Computed values

PET-OMat-S+D3(BJ) (machine-learned potential) run on monoclinic Ag2CO3, (010) plane strained biaxially by -1.5% (remark: without LO-TO splitting) finished: highest phonon wavenumber at q = 0 (without LO–TO splitting) = 1485 cm-1
DFT (PBEsol) run on Ti3WCN (Imm2) (remark: without LO-TO splitting) finished: highest phonon wavenumber at q = 0 (without LO–TO splitting) = 755 cm-1
PET-MAD-S 1.6 (machine-learned potential) run on Rh7Al (Fm-3m) (remark: without LO-TO splitting) finished: highest phonon wavenumber at q = 0 (without LO–TO splitting) = 276 cm-1
MACE-MPA-0 (machine-learned potential) run on Mg2NbPd3 (P4/mmm), under biaxial strain of +2% in the (100) plane, other dimensions fixed (remark: without LO-TO splitting) finished: highest phonon wavenumber at q = 0 (without LO–TO splitting) = 243 cm-1